Calculated properties

Within HISS, Sc$_{2}$ZnAl$_{3}$ (P6$_{3}$/mmc, #194) is found to have a calculated band gap of 0.00 eV. Within DFT (r2SCAN), RbKAuBr$_{4}$ (Pmmm, #47) is found to have a calculated band gap of 0.00 eV. Within rev-vdW-DF2, BiSbSSeTe (C2/m, #12) is found to have a calculated band gap of 0.00 eV. Within DFT (LDA), Sn$_{4}$Se$_{3}$STe$_{4}$ (Cm, #8) is found to have a calculated band gap of 0.00 eV. Within hybrid DFT (HSE06), the (100) surface of Si2CGe (Fmm2) (3.5 Å film) is found to have a calculated band gap of 0.70 eV. A 2D sheet of Li$_{2}$PdBr$_{6}$ (P$\bar{3}$1m, #162) (3-layer-thick film) was studied in HSEsol, where its calculated band gap equals 2.19 eV. ZnCd$_{3}$Te$_{4}$ (P1, #1) was studied in DFT (PBEsol), where its calculated band gap equals 0.82 eV. TiPtAl$_{2}$ (P4/mmm, #123) was studied in PBEsol+DMFT, where its calculated band gap equals 0.00 eV. The (10$\bar{1}$0) surface plane of Y$_{4}$AuCu$_{2}$Zn (R$\bar{3}$m, #166) (film thickness 4.3 Å) was studied in hybrid DFT (HSE06), where its calculated band gap equals 0.00 eV. Within vdW-DF-C09, the (100) surface of LaFeCoB2 (I-4m2) (7.3 Å film) is found to have a calculated band gap of 0.00 eV. The (1 1 0) surface plane of pyrite-type SiN$_{2}$ (film thickness 9.4 Å) was studied in hybrid DFT (HSE06), where its calculated band gap equals 1.93 eV. Within HSE06+D3(BJ), Al4Se5S (Cm) is found to have a calculated band gap of 2.66 eV.